First-principles data

weberite calcium pyroantimonate
functional: G0W0 from r2SCAN (with r2SCAN's spin-orbit coupling added)
minimum vertical band gap from one-shot GW with spin-orbit coupling: 4.85 eV
calculated offset of the smallest direct gap above the band gap in G0W0 with SOC: 0.28 eV

BeGeAs2 (space group I-42d)
functional: G0W0 from r2SCAN (with r2SCAN's spin-orbit coupling added)
minimum vertical band gap from one-shot GW with spin-orbit coupling: 1.80 eV
calculated offset of the smallest direct gap above the band gap in G0W0 with SOC: 0.37 eV

Y$_2$O$_4$ (space group P2$_1$/c, No. 14)
functional: G0W0 from r2SCAN (with r2SCAN's spin-orbit coupling added)
minimum vertical band gap from one-shot GW with spin-orbit coupling: 5.96 eV
calculated offset of the smallest direct gap above the band gap in G0W0 with SOC: 0.19 eV

alpha-Si3N4 (space group P31c)
functional: G0W0 from r2SCAN
minimum vertical band gap from one-shot GW with spin-orbit coupling: 7.08 eV
calculated offset of the smallest direct gap above the band gap in G0W0 with SOC: 0.07 eV